Calculated properties

Calculations on a neutral Te vacancy (site 3 of 7) in Nb3WSeTe7 in Cm (36-atom cell, from the pure elements) with DFT-LDA (remark: doubtful: it includes the strain energy of another functional's geometry) yield an E_f of 2.69 eV.